First-principles data

Within HSE06+BSE, NaHClBr [No. 8] ((100) in-plane biaxial strain of -0.75%) is found to have an Eb (lowest direct exciton) of 0.986 eV, a lowest bright exciton energy of 4.758 eV and a real part of the complex refractive index at 589 nm with excitonic effects of 1.844. Within HSE06+BSE, GaAsO4 [C2221] (on the lattice of GaPO4) is found to have an Eb (lowest direct exciton) of 1.052 eV and a real part of the complex refractive index at 589 nm with excitonic effects of 1.764.